DFT results

Task: estimate the r2SCAN result for Sn2Rh7Sr3 (R-3m).
Answer: imaginary part of the interband dielectric function at 3 eV 9.4 and imaginary part of the interband dielectric function at 5 eV 6.3